[PBE0@PBE] LuAlO3 (Imma), +4.5% shear strain between [100] and [010]: calculated bandgap = 7.24 eV
[PET-MAD-S 1.6 (machine-learned potential)] SnSiC2 (P63mc), P3m1 order with 50% unlike pairs: volume = 13.2 A^3/atom
[DFT (PBEsol)] trigonal ordered Mg₀.₂₅Zn₀.₇₅S₀.₇₅Te₀.₂₅ (P3m1), uniaxially strained by +3% along [112̄0]: volume = 22.4 A^3/atom
[DFT (PBEsol)] tetragonal Fe₃Ni₂ (I4/mmm): volume = 11.1 A^3/atom
[r2SCAN meta-GGA] tetragonal In₅Bi₃ (I4/mcm): volume = 28.9 A^3/atom
[rigid-ion Morse (force field)] MgZnO2 (P3m1), +1.2% biaxial strain in the (0001) plane: strain-induced change in total energy = 1.447 meV atom⁻¹, average of the two in-plane principal stresses (tension taken as positive) = 1.537 GPa
[PET-OMat-S (machine-learned potential)] FeCo3 (Pm-3m): volume = 11.1 A^3/atom
[DFT (PBE)] trigonal Si₂C (P3m1): density of electronic states g(E) within roughly 0.4 eV on either side of the Fermi level = 0.151 states/eV per atom
[SevenNet-l3i5 (machine-learned potential)] monoclinic ordered Cd₀.₂₅Zn₀.₇₅O (C2/m): lowest zone-center optical phonon frequency (negative if imaginary) = 86.11 1/cm
[PBE+D3] orthorhombic CsAu₂Br₃ (Cmcm) (remark: doubtful: it includes the strain energy of another functional's geometry): heat of formation = -0.69 eV per atom
[HSEsol] trigonal ordered Cd₀.₅Zn₀.₅O (P3m1), (0001) plane strained biaxially by +1.5% (remark: doubtful: it includes the strain energy of another functional's geometry): strain-induced change in total energy = 10.88 meV atom⁻¹
[DFT (PBE)] CoPt2Ni (Cm), -1.5% uniaxial strain along [100]: magnetic moment = 0.80 μB per atom
[revPBE] tetragonal Sr₂TiRuO₆ (I4/m), (001) plane strained biaxially by +1%: calculated bandgap = 0.00 eV
[DFT (PBEsol)] Ba2RuTaO6 (P4/mmm), +1.2% biaxial strain in the (001) plane: volume = 13.5 A^3/atom
[PBE+D3(BJ)] W2S3Se (P-3m1), +1.2% biaxial strain in the (0001) plane: calculated bandgap = 0.68 eV
[r2SCAN meta-GGA] K2GeF6 (P-3m1), +1.5% uniaxial strain along [0001]: calculated direct gap E_g,dir = 6.982 eV
[GFN1-xTB (tight binding)] monoclinic GeSi₂N₄ (Pm), (001) plane strained biaxially by -1.5%: harmonic mean of the directional hole effective masses = 2.139 m_0, strain-induced change in total energy = 4.595 meV atom⁻¹, average of the two in-plane principal stresses (tension taken as positive) = -4.197 GPa
[DFT (PBEsol)] triclinic ordered Ta₀.₅Nb₀.₅C (P1̄): volume = 11.0 A^3/atom
[r2SCAN meta-GGA] rhombohedral ZnSnAs₂ (R3m): density of electronic states g(E) within roughly 0.2 eV on either side of the Fermi level = 0.031 states/eV per atom
[DFT (PBEsol)] trigonal ordered Al₀.₅Ga₀.₅N (P3m1) (remark: doubtful: it includes the strain energy of another functional's geometry): heat of formation = -0.98 eV per atom
[r²SCAN+D3(BJ)] TeCl2 (P42/mnm): calculated bandgap = 1.11 eV
[DFT (PBEsol)] TaW2N3 (P-6m2): density of electronic states g(E) within roughly 0.4 eV on either side of the Fermi level = 0.383 states/eV per atom
[DFT (PBEsol)] tetragonal PbCaHf₂O₆ (P4/mmm) (remark: doubtful): harmonic mean of the directional hole effective masses = 0.519 m_0
[DFT (PBE)] cubic Ti₃Ag (Pm3̄m), (001) plane strained biaxially by -2% (remark: doubtful): magnetic moment = 0.22 μB per atom